According to PBEsol, Sr2NCl in R-3m (-1% (0001) biaxial strain) has a lowest zone-center optical phonon frequency (negative if imaginary) of 110.4 cm⁻¹, a mean electronic dielectric constant ε_∞ of 4.846 and a directionally averaged long-wavelength refractive index of 2.201.